DFT results

clean W(110), reaction [C5H7O2]* + Mo(NMe2)4 → NMe2* + [C5H7O2]Mo(NMe2)3* (Mo(NMe2)4 = tetrakis(dimethylamido)molybdenum) at a full inhibitor layer of acetylacetone (enol) (bound by Hacac → C5H7O2* + ½ H2; 2.7 per nm²), 1.48 nm² slab cell, gas phase at 10 Pa by transition-state theory on rev-vdW-DF2//r²SCAN+rVV10 (remark: not checked against measurements; from a constrained structure, not a true saddle; the final products' energy is unknown; with estimated vibrations) → lg(r_net / s⁻¹) per site, competing pathways excluded, T = 150 °C -52.0, lg(r_net / s⁻¹) per site, competing pathways excluded, T = 250 °C -43.3, lg(r_net / s⁻¹) per site, competing pathways excluded, T = 350 °C -37.3
wurtzite AlN (space group P6_3mc), phosphorus dopant on an aluminum site, charge -1, spin 1/2, about Cs symmetry, nucleus: Al with 4 N at 1.87 to 1.94 Å, 3.09 Å from the atom with the most spin, mean of 2 alike by HSE06 (remark: this charge is never the stable one; the isotropic part lacks core polarization) → smallest-magnitude principal value of the ²⁷Al hyperfine tensor 5.69 MHz, intermediate-magnitude principal component of A(²⁷Al) 6.13 MHz, aluminum-27 A-tensor principal value with the largest magnitude 7.98 MHz
MoH2(ads) → MoH(ads) + H(ads) on hexagonal MoSi2(10-11) (Si termination) by harmonic transition-state theory on r²SCAN+rVV10//rev-vdW-DF2 (remark: the same calculation in rev-vdW-DF2 missed its lab check on barriers; the surface itself rearranges; an adsorbed atom has sunk below the surface; the barrier may be far too high, as the path may not begin at the reactant's lowest pose) → decadic logarithm of the forward rate coefficient in s⁻¹ at 200 °C 8.4, decadic logarithm of the forward rate coefficient in s⁻¹ at 300 °C 9.3, decadic logarithm of the forward rate coefficient in s⁻¹ at 400 °C 9.9
alpha-cristobalite SiO2 (101) surface carrying 4.9 × 10¹⁴ single silanols/cm², band of the umbrella of CH3 bonded to C (one mode per cell) at the reacting site after the step O-H* + Si(nPr)Cl3 → O-Si(nPr)Cl2* + HCl, simulation cell of 1.6 nm² by r²SCAN+rVV10 (remark: not checked against measurements; the product may have lower forms) → out-of-plane IR intensity per cell 1.6 km/mol
Ru(0001) slab with an ordered (2×2) overlayer of O adatoms in threefold hcp positions (¼ monolayer), surface O atom (bonded to H and 2 Ru; 0.5 Å above the adsorbate-free surface's top heavy atom) beside the adsorbed product of the step H2S → SH* + H* (H2S dissociates at a bond to H), adsorbed at a surface density of 0.99 × 10¹⁴ per cm² by PBEsol ΔSCF on r²SCAN+rVV10 geometries (remark: the product may have lower forms) → oxygen 1s electron binding energy below the Fermi level after calibration against a single experimental peak 530.81 eV
Mg,O-codoped wurtzite Al0.75Sc0.25N with 4.17% of the cation sites occupied by Mg and 4.17% of the anion sites by O, σ = 0, Al34Sc12Mg2N46O2 SQS (one configuration), lowest path found for P reversal of 48 f.u., no constraint on the path by HSE06 on r²SCAN+rVV10 geometries (remark: not checked against measurements) → ferroelectric switching barrier 70.3 meV per formula unit
gas-phase dissociative electron attachment e⁻ + Zr(CF3)(OMe)3 → Zr(OMe)3⁻ + CF3 by B2GP-PLYP-D3(BJ)//ωB97X-D3(BJ) (remark: not checked against measurements) → thermochemical threshold at 0 K 2.95 eV
bond-breaking step MoOCl4* → MoOCl3* + Cl* on oxygen-precovered molybdenum (110), 5.3 O nm⁻², A = 1.12 nm² by rev-vdW-DF2 (remark: this method missed its lab check on clean surfaces' barriers; it may split as it lands; the layer rearranges into a higher form than its reference, and a lower one may exist) → E_a of the reverse step, with the products adsorbed apart as the reference 0.89 eV